DFT results

According to r²SCAN, a neutral C vacancy (next to 4 Nb and 2 Ti) in TaNb4TiC3 [Cm] (36-atom cell) has an average outward displacement of the defect's nearest neighbors of 0.015 Å and a max. displacement of host atoms of 0.184 Å.
According to r²SCAN, a neutral Ag vacancy (site 5 of 5) in Ag12GaSn3 [P4/mmm] (32-atom cell) has an average outward displacement of the defect's nearest neighbors of -0.032 Å and a max. displacement of host atoms of 0.096 Å.
According to HSE, Va_O^{0} (site 1 of 4) in monazite-type CaSO4 (periodic cell with 24 atoms) has an average outward displacement of the defect's nearest neighbors of -0.198 Å and a max. displacement of host atoms of 0.241 Å.
According to r²SCAN, a neutral Nb-on-Ta antisite (site 2 of 2) in TaNbAsP [Pc] (32-atom cell) has an average outward displacement of the defect's nearest neighbors of 0.003 Å and a max. displacement of host atoms of 0.009 Å.